Calculated properties

Os4AlSi3 (P4/mmm)
functional: PBEsol
shear modulus of elasticity: 127 GPa
Young's modulus of elasticity: 332 GPa

DyFeB4 (P4/mmm)
functional: r2SCAN
shear modulus of elasticity: 140 GPa
Young's modulus of elasticity: 340 GPa

OsReMoB6 (Ama2)
functional: r2SCAN
shear modulus of elasticity: 273 GPa
Young's modulus of elasticity: 644 GPa

vacancy-ordered double perovskite SnCs2Cl6
functional: r2SCAN
shear modulus of elasticity: 7 GPa
Young's modulus of elasticity: 17 GPa

Pt5Te4 (P21/c)
functional: r2SCAN
shear modulus of elasticity: 40 GPa
Young's modulus of elasticity: 109 GPa

PtLiTe2 (P-3m1)
functional: r²SCAN+rVV10
shear modulus of elasticity: 19 GPa
Young's modulus of elasticity: 49 GPa

Ta4Cu2O11 (C2/c)
functional: r²SCAN+U
shear modulus of elasticity: 49 GPa
Young's modulus of elasticity: 134 GPa

CuTi3Zr2LuTe2 (Amm2)
functional: r²SCAN+rVV10
shear modulus of elasticity: 53 GPa
Young's modulus of elasticity: 133 GPa

AgBa2As (Fm-3m)
functional: r²SCAN+rVV10
shear modulus of elasticity: 23 GPa
Young's modulus of elasticity: 57 GPa

BaSe3 (P-421m)
functional: r²SCAN+rVV10
shear modulus of elasticity: 23 GPa
Young's modulus of elasticity: 58 GPa

Ra2Ge (Pnma)
functional: r2SCAN
shear modulus of elasticity: 12 GPa
Young's modulus of elasticity: 30 GPa

monoclinic CrSrO4
functional: r2SCAN
shear modulus of elasticity: 29 GPa
Young's modulus of elasticity: 74 GPa

Zn4KAs2P (P4/mmm)
functional: r2SCAN
shear modulus of elasticity: 20 GPa
Young's modulus of elasticity: 52 GPa

Cu4Pr3Ba2 (Immm)
functional: r²SCAN+rVV10
shear modulus of elasticity: 12 GPa
Young's modulus of elasticity: 30 GPa

DyZrB4 (P6/mmm)
functional: r2SCAN
shear modulus of elasticity: 203 GPa
Young's modulus of elasticity: 458 GPa

Be2Nb2MgGe2 (Immm)
functional: PBEsol
shear modulus of elasticity: 70 GPa
Young's modulus of elasticity: 178 GPa

Ti3HfAlMg3N8 (R-3m)
functional: r2SCAN
shear modulus of elasticity: 172 GPa
Young's modulus of elasticity: 414 GPa

Cs2SmReN4 (Pmn21)
functional: r2SCAN
shear modulus of elasticity: 22 GPa
Young's modulus of elasticity: 57 GPa

V3Ta2Ge (P63/mmc)
functional: r2SCAN
shear modulus of elasticity: 70 GPa
Young's modulus of elasticity: 189 GPa

Bi6TeO12 (R-3)
functional: r2SCAN
shear modulus of elasticity: 26 GPa
Young's modulus of elasticity: 69 GPa

Ti3Ta3N7 (R3)
functional: PBEsol
shear modulus of elasticity: 175 GPa
Young's modulus of elasticity: 436 GPa

Ge5Si (Pbam)
functional: r2SCAN
shear modulus of elasticity: 53 GPa
Young's modulus of elasticity: 128 GPa

Ti5Cr4GeO18 (P-1)
functional: r²SCAN+U
shear modulus of elasticity: 109 GPa
Young's modulus of elasticity: 280 GPa

Sn2RbCsO3 (R-3m)
functional: r²SCAN+rVV10
shear modulus of elasticity: 23 GPa
Young's modulus of elasticity: 55 GPa